Calculated properties

With r2SCAN meta-GGA, we obtain for Zr4InAlC2 (P-6m2) an In-site V_zz of -26.9 ×10²¹ V/m², an asymmetry parameter of the electric field gradient at In of 0.00, an In quadrupolar coupling magnitude of 502 MHz, a position of the highest-frequency peak in the indium NQR spectrum of 83.6 MHz, an Al-site V_zz of -5.42 ×10²¹ V/m² and an asymmetry parameter of the electric field gradient at Al of 0.00.
Calculations on PbYCuSe2S (Cmcm) with r2SCAN meta-GGA yield a mean atoms-in-molecules (AIM) basin volume for Pb of 24.3 Å³, a mean atoms-in-molecules (AIM) basin volume for Y of 14.5 Å³, a mean atoms-in-molecules (AIM) basin volume for Cu of 13.8 Å³, a mean atoms-in-molecules (AIM) basin volume for Se of 30.4 Å³ and a mean atoms-in-molecules (AIM) basin volume for S of 25.3 Å³.
With r2SCAN meta-GGA, we obtain for ZrTiC2 (R-3m) an interband imaginary permittivity ε″ at 3 eV of 13 and an interband imaginary permittivity ε″ at 5 eV of 10.
Calculations on Pd4Cu2Ag3 (C2/m) with r2SCAN meta-GGA yield an interband ε_2 averaged over 800–2500 nm of 26.